clean W(110) vs. methylated amorphous SiO2 as a proxy for SiOCH, with Si-CH3 and OH densities of 2.8 and 1.4 nm⁻², initial uptake of tetrakis(dimethylamido)hafnium after the inhibitor trimethoxy(propyl)silane (100 Pa; a layer with a one-molecule gap in each cell wherever it stays), p_precursor = 10 Pa by transition-state theory on r2SCAN+rVV10 (no better than guessing on published processes) (remark: this method missed its lab check on sticking probabilities; first steps on ideal surfaces, not a film's selectivity; one patch of a glass that a learned potential made; the slab may have a lower form; this approach missed its lab check on selectivity) → log10 of the uptake rate ratio of W(110) to SiOCH at 150 °C 0.0